Calculated properties

* V3Be2Si (100) surface (space group #63): r²SCAN work function 4.0 eV
* Li3TaTe4 (space group #215): r2SCAN+rVV10 density 4.27 g/cm³, energy above competing phases 91 meV/atom, cohesive energy 3.64 eV/atom
* CaHg3Cd3O6(OH)Cl (space group #8): HSE06 calculated band gap 1.8 eV
* NaSc3O5 (100) surface (space group #12): r2SCAN+rVV10 ionization potential 5.6 eV